First-principles data

formula  case  method  remark  result
interstitial Fe near the interface of Si4O5N2 on Si(001)  0.2 Å into the Si from interface 2, bonded to 1 N + 4 Si at charge +2, bonded to 1 N + 5 Si at charge -1  r2SCAN meta-GGA  one site in one model  +1/0 CTL with respect to the VBM of Si 0.62 eV
interstitial O near the interface of SiO2 on Si(110)  1.2 Å into the Si from interface 2, bonded to 2 Si at charge 0, bonded to 2 Si at charge -2  HSE06 hybrid DFT  one site in one model; one charge is only metastable; its rebonding leaves an atom further out short of a bond; this method missed its lab check  0/-2 CTL with respect to the VBM of Si 2.43 eV; thermodynamic transition level (0/-2), energy below the conduction band minimum of Si -1.31 eV; thermodynamic charge-state transition energy (0/-2) measured from the valence band top of amorphous SiO2 6.03 eV; thermodynamic transition level (0/-2), energy below the conduction band minimum of amorphous SiO2 1.44 eV
B substituting for Si near the interface between Si3N4 and Si(001)  d_int = 0.7 Å (in Si, from interface #1)  HISS  one site in one model; includes a wider rearrangement of the stack; the same calculation in HSE06 missed its lab check  +1/0 CTL with respect to the VBM of Si 0.50 eV; 0/-1 CTL with respect to the VBM of Si 0.75 eV
interstitial H near the interfaces of Hf0.5Zr0.5O2 over SiO2 on Si(001)  depth 0.7 Å in a-SiO2 from interface 1, top Si(001) face/SiO2, binds to 2 Si in charge state +1 and to 1 Si in charge state -1  r2SCAN meta-GGA  one site in one model; a metastable level in HSE06; its rebonding leaves an atom further out short of a bond; its depth differs with its charge; the same calculation in HSE06 missed its lab check  +1/0 CTL with respect to the VBM of Si 0.51 eV
nitrogen vacancy near the Si2N2O/Si(001) interface  at a depth of 1.4 Å in amorphous Si2N2O from interface 1, 3-fold coordinated by Si  HSE06 hybrid DFT  one site in one model; a metastable level; includes a wider rearrangement of the stack; this method missed its lab check  0/-1 CTL with respect to the VBM of Si 0.84 eV; thermodynamic transition level (0/-1), energy below the conduction band minimum of Si 0.29 eV; thermodynamic charge-state transition energy (0/-1) measured from the valence band top of amorphous Si2N2O 2.39 eV; thermodynamic transition level (0/-1), energy below the conduction band minimum of amorphous Si2N2O 2.62 eV
O vacancy with added NH near the interface of HfO2/SiO2 on Si(001) (model 2)  0.0 Å deep in Si, interface 1, top SiO2/Si(001) interface  r2SCAN meta-GGA  one site in one model; one charge is only metastable; the passivant doesn't stay bonded at the defect; the same calculation in HSE06 missed its lab check  +1/0 CTL with respect to the VBM of Si -1.52 eV; 0/-1 CTL with respect to the VBM of Si 2.38 eV; 0/-2 CTL with respect to the VBM of Si 1.70 eV; -1/-2 CTL with respect to the VBM of Si 1.02 eV
oxygen vacancy near the Al2O3/Si(001) interface  at 0.5 Å from interface 2 into a-Al2O3 (bottom Si(001) face / a-Al2O3), site bonded to 1 Al plus 1 Si  HISS  one site in one model; one charge is only metastable; includes a wider rearrangement of the stack; the same calculation in HSE06 missed its lab check  +1/0 CTL with respect to the VBM of Si -0.76 eV
interstitial hydrogen near the interface between HfO2 and Si(001)  0.5 Å into the Si from interface 2, the lower (001) face of Si against HfO2, bonded to 1 O at charge +1, bonded to 2 Hf at charge -1  HISS  one site in one model; one charge is only metastable; its depth differs with its charge; the same calculation in HSE06 missed its lab check  +1/0 CTL with respect to the VBM of Si 2.66 eV; 0/-1 CTL with respect to the VBM of Si -0.53 eV